substitutional La on the Hf site paired with one oxygen vacancy at the head-to-tail 90° (011) domain wall in Pca2₁ HfO2, a twin that exchanges b and c, by the operation (a,c,b), charge +1, defect at (0, 0, 0) and (0.25, -0.25, -0.25) of the non-polar parent's cell, 3-fold O site, one defect per 74 Å² of wall | HSE06 on r²SCAN+rVV10 geometries (remark: not checked against measurements; the periodic cell distorts the wall's potential step; uncorrected for its images' field, which can attract the wall) | unsigned energy difference of the defect between the two domains 0.001 eV